Formula	Space group	Theory	Result
AlInO3	R3c	MACE-MPA-0+D3(BJ) (machine-learned potential)	c44 91.21 GPa; highest Gamma-point phonon wavenumber of the calculated cell 673.0 cm-1; VRH Poisson's ratio 0.267; isotropic aggregate VP 7.022 km s⁻¹; polycrystalline shear wave velocity 3.959 km s⁻¹; θD from elastic constants 602.2 K
IrRhZnGe	F-43m	DFT-PBE	c44 59.31 GPa; VRH Poisson's ratio 0.397; isotropic aggregate VP 4.497 km s⁻¹; polycrystalline shear wave velocity 1.857 km s⁻¹; θD from elastic constants 259.2 K
Zr3CN	R-3	PET-OMat-S (machine-learned potential)	c44 97.10 GPa
FeRu3	P63/mmc	PET-OMat-S (machine-learned potential)	c44 145.7 GPa; VRH Poisson's ratio 0.246; isotropic aggregate VP 6.432 km s⁻¹; polycrystalline shear wave velocity 3.731 km s⁻¹; θD from elastic constants 525.2 K
PtNiTe2	R3m	MACE-MPA-0 (machine-learned potential)	c44 9.60 GPa; VRH Poisson's ratio 0.383; isotropic aggregate VP 2.423 km s⁻¹; polycrystalline shear wave velocity 1.056 km s⁻¹; θD from elastic constants 125.9 K
Ga4Al3As6Sb	I-4m2	PET-OMat-S (machine-learned potential)	c44 45.74 GPa; VRH Poisson's ratio 0.247; empirically estimated Vickers hardness 5.458 GPa
NaPd2O3	R-3m	MACE-MPA-0 (machine-learned potential)	c44 4.19 GPa; highest Gamma-point phonon wavenumber of the calculated cell 469.9 cm-1; VRH Poisson's ratio 0.365
HgZnSnSe4	I-4	PET-OMAD-S (machine-learned potential)	c44 24.07 GPa; highest Gamma-point phonon wavenumber of the calculated cell 227.1 cm-1; VRH Poisson's ratio 0.261; isotropic aggregate VP 2.853 km s⁻¹; polycrystalline shear wave velocity 1.622 km s⁻¹; θD from elastic constants 179.5 K